Calculated properties

We ran r²SCAN+rVV10 on NaBi2 [P4/mmm] and found that its net magnetic moment μ is 0.00 Bohr magnetons per atom.